First-principles data

formula  system  method  remark  ionization energy of occupied level 2, counted from the highest, degenerate levels grouped [eV]  ionization energy of occupied level 3, counted from the highest, degenerate levels grouped [eV]  ionization energy of occupied level 4, counted from the highest, degenerate levels grouped [eV]  ionization energy of occupied level 5, counted from the highest, degenerate levels grouped [eV]  ionization energy of occupied level 6, counted from the highest, degenerate levels grouped [eV]  ionization energy of occupied level 7, counted from the highest, degenerate levels grouped [eV]
gaseous Sb(SH)3  name: tris(sulfanyl)antimony  G0W0@ωB97X-D3(BJ)//ωB97X-D3(BJ)  not checked against measurements  9.5  10.2  10.5  11.9  13.7  14.8